DFT results

According to r2SCAN meta-GGA, tetragonal ordered MgSe0.5Te0.5 [I-42d, tetragonal] (+2.4% (001) biaxial strain, out-of-plane dimension fixed) has an average nearest-neighbour interatomic distance of 2.683 Å, a shortest Se–neighbor distance in the first coordination shell of 2.634 Å and a maximum first-shell bond length around selenium of 2.634 Å. According to r2SCAN meta-GGA, cubic NaSrAlH6 [F-43m, cubic] (shear strain of +1.5% between the [001] and [110] directions) has an average nearest-neighbour interatomic distance of 1.925 Å, a shortest Na–neighbor distance in the first coordination shell of 2.599 Å and a maximum first-shell bond length around sodium of 2.634 Å. According to r2SCAN meta-GGA, orthorhombic TiZr2Pt [Ama2, orthorhombic] (same cell size and shape as TiNb2Pt) has an average nearest-neighbour interatomic distance of 2.608 Å and an average distance from the Zr site to its 14 nearest neighbors of 2.980 Å. According to r2SCAN meta-GGA, zinc-blende nickel mononitride (same cell size and shape as MnN) has an average nearest-neighbour interatomic distance of 1.832 Å and an average distance from the Ni site to its 4 nearest neighbors of 1.832 Å. At the r2SCAN meta-GGA level, monoclinic Rb2Ag2ThO4 [C2/m, monoclinic] (same cell size and shape as Rb2Na2ThO4) shows an average nearest-neighbour interatomic distance of 2.338 Å and an average distance from the Ag site to its 4 nearest neighbors of 2.470 Å. According to r2SCAN meta-GGA, hexagonal CdYZn4 [P6/mmm, hexagonal] (same cell size and shape as MgYZn4) has an average nearest-neighbour interatomic distance of 2.663 Å and an average distance from the Cd site to its 14 nearest neighbors of 2.978 Å. According to r2SCAN meta-GGA, rhombohedral InGa2B2As5 [R3m, rhombohedral] (same cell size and shape as InGa2B2P5) has an average nearest-neighbour interatomic distance of 2.169 Å and a mean first-shell distance ⟨R⟩ for the As site of 2.204 Å. According to r2SCAN meta-GGA, TaWMoAs3 [R3] (on the lattice of TaWMoP3) has an average nearest-neighbour interatomic distance of 2.474 Å and an average distance from the As site to its 6 nearest neighbors of 2.480 Å. According to r2SCAN meta-GGA, rhombohedral ordered Ge0.5Si0.5C [R3m, rhombohedral] (same cell size and shape as TiSiC2) has an average nearest-neighbour interatomic distance of 1.944 Å and an average distance from the Ge site to its 4 nearest neighbors of 1.998 Å. At the r2SCAN meta-GGA level, tetragonal CsCdBi [P4/nmm, tetragonal] (shear strain of +3.6% between the [100] and [001] directions) shows an average nearest-neighbour interatomic distance of 3.319 Å, a shortest Cd–neighbor distance in the first coordination shell of 3.052 Å and a maximum first-shell bond length around cadmium of 3.085 Å. At the r2SCAN meta-GGA level, beta-gallia [C2/m, monoclinic] (+3% (010) biaxial strain, out-of-plane dimension fixed) shows an average nearest-neighbour interatomic distance of 1.890 Å, a shortest O–neighbor distance in the first coordination shell of 1.851 Å and a maximum first-shell bond length around oxygen of 2.109 Å. According to HSE06 hybrid DFT, AlInGa2S4Se2 [P1] (+2.4% uniaxial strain along [010], other dimensions held) has an average nearest-neighbour interatomic distance of 2.333 Å, a shortest Se–neighbor distance in the first coordination shell of 2.323 Å and a maximum first-shell bond length around selenium of 2.505 Å.